Calculated properties

According to DFT-PBEsol, Cu2Sb-type manganese aluminum germanide (100) [P4/nmm] (5.8 Å thick film) has a work function of 4.64 eV. At the DFT-r2SCAN level, the (100) surface of ZrTa4C5 [C2/m] (13.7 Å film) shows a work function of 4.47 eV. As measured, Ta0.8Zr0.2C (alloy) has a work function of 4.01 eV (polycrystal, 1800 K, effective work function for A = 120 A/cm2/K2, vacuum hot-pressed, thermionic emission).